Computed values

Formula; Symmetry; Theory; Elastic shear modulus [GPa]; Young modulus [GPa]
ScNi2Si3; I4/mmm; r2SCAN; 84; 212
Ru3Sr2O8; C2/m, #12; r2SCAN; 30; 85
Mg5CdO6; C2/m; r2SCAN; 108; 265
rock-salt TlI; -; r2SCAN; 6; 17
L21 AlMnPd2; -; r2SCAN; 40; 111
Ta3Sr2NaO9; P-3m1, #164; r2SCAN; 102; 262
BeMgSi2P4; I-4, #82; r2SCAN+rVV10; 51; 129
LuSb3O9; Cc, #9; r2SCAN+rVV10; 38; 102
Heusler AlMnAu2; -; r2SCAN; 26; 74
rock-salt YAs; Fm-3m, #225; r2SCAN; 57; 140
CsSc5Se8; C2/m; r2SCAN; 26; 65
MoFeMn2O6; P1, #1; r2SCAN+U; 62; 165
ZnMnSb; P21/m, #11; r2SCAN; 37; 92
Nb13Ti3; Amm2, #38; r2SCAN; 24; 67
MgV4O10; P-1; r2SCAN+U; 51; 125
Ti7TaC8; Fm-3m; r2SCAN; 206; 494